Calculated properties

[r2SCAN with half a core hole] amorphous InGaZnO₄, O atom (of a hydroxyl; neighbours Zn at 1.94 Å (which has 4 O), In at 2.14 Å (6 O), Zn at 2.14 Å (5 O); H at 0.986 Å; 0.99 Å from the defect) at interstitial H (charge +1; as a hydroxyl; nearest metals In at 2.4 Å, Zn at 2.5 Å, Zn at 2.6 Å, In at 2.6 Å and Ga at 2.7 Å), spectral broadening 1 eV, measured ZnO peak used as the energy calibration standard (remark: such values missed their lab check; a learned potential made the glass): rising-edge energy at 0.25 Mb in the O K-edge absorption spectrum = 534.17 eV, spectral centroid E_c of the oxygen K-edge absorption in the range 528 to 548 eV = 540.28 eV, O K-edge NEXAFS peak position (1st of 2) = 535.9 eV, O K-edge absorption peak energy (2nd of 2 peaks) = 539.8 eV